DFT results

Compound	Case	Theory	Remark	Heat of reaction, ΔH, at 298 K [kJ mol⁻¹]
gas-phase reaction Ru(CH2CHCHCH2)(PhEt) → Ru(PhEt) + CH2CHCHCH2	PhEt: ethylbenzene	ωB97M-V//PBE0-D3(BJ)	not checked against measurements; unsure, as CCSD(T) disagrees	338.8
gas-phase reaction TaF3 → TaF2 + F	-	CCSD(T)//PBE0-D3(BJ)	a ground state's spin is unsure	635.4